compound & case & functional & remark & d(H–Sb) at the TS (bond formed) [Å] & d(As–Ga) at the TS (bond formed) [Å] & d(As–H) at the TS (bond cleaved) [Å] & lower bound on ν_imag at the transition state [cm-1] \\
\hline
otherwise clean GaSb(110) surface & reaction AsH2* → AsH* + H* (decomposition of an adsorbed fragment; the group's H moves to a surface Sb atom that is three or more bonds from its site, and its As atom bonds to a surface Ga atom that is two bonds from its site) at two bonded surface atoms (Ga-AsH2 and Sb-H), 1.58 nm² cell & r2SCAN+rVV10 & the surface rearranged as it relaxed & 1.82 & 2.40 & 2.13 & 429 \\